crystal  space group  case  method  remark  mean distance to the nearest neighbour [Å]  shortest distance from Fe to its first shell of neighbours [Å]  longest distance from Fe to its first shell of neighbours [Å]
double perovskite CrFeLa2O6  R-3, No. 148  -3% uniaxial strain along [0001], other dimensions held  PBE  not the ground state  2.069  1.976  1.976